DFT results

1. TaMoRu2Ni2Si6 (Cm), +3% strain applied along the [001] axis: LAK calculated band gap 0.0 eV
2. Y2Cu2In (P4/mbm), +1.6% strain applied along the [110] axis: r²SCAN cell volume per atom 21 Å³/atom
3. Y4PtGa3 (Imm2), at 1 GPa: r²SCAN cell volume per atom 23 Å³/atom
4. Y2Ru2O7 (Fd-3m), -1% uniaxial strain along [001]: PBEsol+DMFT highest long-lived on-site d-electron moment in the paramagnetic (PM) phase 1.666 μB, maximum equal-time d-shell moment 2.071 μB
5. Ba4PtAu (C2/m): r²SCAN mean distance d_avg of the 6 nearest atoms from the Au site 3.257 Å
6. Pb3Cd2S5 (I4/mmm), -0.75% biaxial strain in the (100) plane: GGA-PBEsol calculated band gap 0.4 eV
7. NaGaW2O8 (P-3m1): DFT-LDA cell volume per atom 14 Å³/atom
8. MnPtCuAl (F-43m), ferromagnetic alignment: DFT-LDA total magnetic moment per atom 0.9 Bohr magnetons per atom
9. KNaNb2O6 (Cm): GGA-PBEsol electron band mass 0.46 m₀
10. Fe4TiSi3 (P4/mmm), +2% biaxial strain in the (001) plane: AM05 electronic density of states near the Fermi level (within about 0.2 eV) 0.259 states/eV per atom
11. RbCl (Fm-3m), in the KCl lattice: GGA-PBEsol modulus of rigidity (Hill average) 9.95 GPa, E_VRH 27.09 GPa, elastic modulus C11 79.06 GPa, elastic modulus C12 9.15 GPa, elastic modulus C44 2.71 GPa; vs lab value: unstrained RbCl (Fm-3m): Young's modulus 19 GPa (polycrystal, 298 K), C12 6.45 GPa (300 K); unstrained RbCl (rock salt, Fm-3m): shear modulus 7.63 GPa (295 K, Hill average from single-crystal stiffnesses, ultrasonic pulse); unstrained RbCl (rocksalt, Fm-3m): C11 36.4 GPa, C44 4.6 GPa
12. Ta2Ge (I4/mmm), in the Ta2Sn lattice: AM05 electronic density of states near the Fermi level (within about 0.2 eV) 0.486 states/eV per atom, Fermi velocity averaged over the Fermi surface 5.093 10⁵ m/s
13. Ir4Cd3Si (I4/mmm): r2SCAN+SOC electronic density of states near the Fermi level (within about 0.2 eV) 0.357 states/eV per atom
14. Cs2NaP (P63/mmc), on the lattice of Rb2NaP: B1WC calculated band gap 1.5 eV
15. TiMoS2Te2 (P-6m2), +0.75% biaxial strain in the (0001) plane: rev-vdW-DF2 calculated band gap 0.0 eV
16. ferroelectric LiNbO3 (R3c): GW (G₀W₀@PBE) calculated band gap 5.0 eV; vs lab value: band gap 3.9 eV